Simulation summary

Boltzmann equation in PET-OMat, on a structure that the potential relaxed and DFT didn't run on Cu₁₁Nb₆O₂₆ [P1̄, no. 2], temperature: 300 (remark: without scattering by spins) finished: orientationally averaged κph at T = 300 K from the BTE with MLIP force constants = 1.53 W/m·K, largest eigenvalue of the κl tensor at 300 K (MLIP + BTE) = 2.11 W/m·K, smallest eigenvalue of κ_lat (ML potential, phonon BTE, T = 300 K) = 1.08 W/m·K, κph anisotropy ratio (max/min, 300 K, MLFF + BTE) = 1.96, MLIP-BTE average κ_lat at 300 K with no isotope scattering = 1.53 W/m·K, phonon thermal conductivity along a at 300 K from the BTE with MLIP force constants = 1.37 W/m·K